GaP, arsenic atom occupying a gallium lattice site, M_tot = 0 μ_B at q = +2, M_tot = 1 μ_B at q = +1 | HSE (remark: the same atoms are lower as another defect; such values missed their lab check) | PL FWHM (0 K, electron capture, initial charge +2) 0.21 eV | photoluminescence linewidth at 0 K for recombination of a valence-band hole with the defect in charge state +1 0.20 eV
HfZrO4 (Pc, no. 7), fluorine atom occupying an oxygen lattice site complexed with interstitial hydrogen, O site, CN = 1 Hf + 2 Zr, ⟨d⟩ = 2.11 Å, M = 1 μB (q = +1) and 0 μB (q = 0), metastable geometry for q = 0 | HSE (remark: one charge is never the lowest (negative U); the host also self-traps holes; such values missed their lab check) | photoluminescence linewidth at 0 K for recombination of a valence-band hole with the defect in charge state 0 0.48 eV
baddeleyite (ZrO2), palladium atom occupying a zirconium lattice site, net magnetization 1 μB (q = -1), 0 μB (q = -2), metastable geometry for q = -2 | HSE (remark: a lower electronic state was found; such values missed their lab check) | PL FWHM (0 K, electron capture, initial charge -1) 0.54 eV
Si, bismuth substitutional complexed with interstitial nitrogen, M_tot = 1 μ_B at q = +1, M_tot = 0 μ_B at q = 0 | HSE (remark: such values missed their lab check) | PL FWHM (0 K, electron capture, initial charge +1) 0.14 eV
tetragonal SrTiO3, vacant titanium site, net magnetization 0 μB (q = 0), 1 μB (q = -1), metastable geometry for q = 0 | HISS (remark: a lower electronic state was found; one charge is never the lowest (negative U); depends on the cell's size; may include a distortion of the host itself; such values missed their lab check) | PL FWHM (0 K, electron capture, initial charge 0) 0.55 eV
AlN, rhenium atom occupying an aluminum lattice site, M_tot = 0 μ_B at q = +4, M_tot = 1 μ_B at q = +3 | DD-r2SCAN (remark: an unsure charge correction; such values missed their lab check) | PL FWHM (0 K, electron capture, initial charge +4) 0.56 eV
monoclinic HfO2 (P21/c), N on O's site next to a vacancy of O, on the O site with 3 Hf neighbours at a mean 2.08 Å and the O site with 3 Hf neighbours at a mean 2.08 Å, net spin 0 μB at charge +3 and 1 μB at charge +2, in a metastable form at charge +2 | HSE (remark: one charge is never the lowest (negative U); such values missed their lab check) | PL FWHM (0 K, electron capture, initial charge +3) 0.48 eV
alpha-quartz SiO2, carbon atom occupying a silicon lattice site complexed with a fluorine atom occupying an oxygen lattice site, net magnetization 1 μB (q = 0), 0 μB (q = -1), metastable geometry for q = -1 | HSE (remark: it has rearranged away from the named sites; such values missed their lab check) | photoluminescence linewidth at 0 K for recombination of a valence-band hole with the defect in charge state -1 0.82 eV
4H-SiC (P63mc), P on C's site next to interstitial C, on the hexagonal site of C, net spin 0 μB at charge +1 and 1 μB at charge 0 | DD-r2SCAN (remark: may be a broken-symmetry spin state; it has rearranged away from the named sites; such values missed their lab check) | photoluminescence linewidth at 0 K for recombination of a valence-band hole with the defect in charge state 0 0.35 eV
β-Si3N4 (P63/m), Tc on Si's site, net spin 0 μB at charge -3 and 1 μB at charge -4, in a metastable form at charge -4 | HISS (remark: one charge is never the lowest (negative U); an unsure charge correction; such values missed their lab check) | photoluminescence linewidth at 0 K for recombination of a valence-band hole with the defect in charge state -4 0.52 eV
MgO (Fm-3m), Fe on Mg's site, net spin 4 μB at charge 0 and 3 μB at charge -1 | HSE (remark: such values missed their lab check) | photoluminescence linewidth at 0 K for recombination of a valence-band hole with the defect in charge state -1 0.72 eV
beta-Ga2O3 (C2/m), Mg on Ga's site next to a vacancy of Ga, on the Ga site with 4 O neighbours at a mean 1.84 Å and the Ga site with 6 O neighbours at a mean 2.00 Å, net spin 1 μB at charge +1 and 2 μB at charge 0, in a metastable form at charge +1 and 0 | HSE (remark: the same atoms are lower as another defect; may be a broken-symmetry spin state; one charge is never the lowest (negative U); the pair isn't bound at some charges; such values missed their lab check) | PL FWHM (0 K, electron capture, initial charge +1) 0.53 eV
corundum (Al2O3), carbon atom occupying an aluminum lattice site, M_tot = 1 μ_B at q = 0, M_tot = 0 μ_B at q = -1 | r²SCAN (remark: it has rearranged away from the named sites; such values missed their lab check) | photoluminescence linewidth at 0 K for recombination of a valence-band hole with the defect in charge state -1 0.88 eV
C (Fd-3m), vacancy of C next to interstitial H, net spin 1 μB at charge 0 and 2 μB at charge -1 | HSE (remark: may be a broken-symmetry spin state; such values missed their lab check) | PL FWHM (0 K, electron capture, initial charge 0) 0.22 eV | photoluminescence linewidth at 0 K for recombination of a valence-band hole with the defect in charge state -1 0.24 eV
hexagonal La2O3, carbon atom occupying an oxygen lattice site, net magnetization 0 μB (q = +4), 1 μB (q = +3), metastable geometry for q = +3 | HSE (remark: it has rearranged away from the named sites; one charge is never the lowest (negative U); an unsure charge correction; such values missed their lab check) | PL FWHM (0 K, electron capture, initial charge +4) 0.43 eV
zircon (ZrSiO4), vacant zirconium site, M_tot = 1 μ_B at q = +1, M_tot = 0 μ_B at q = 0 | HSE (remark: such values missed their lab check) | PL FWHM (0 K, electron capture, initial charge +1) 0.67 eV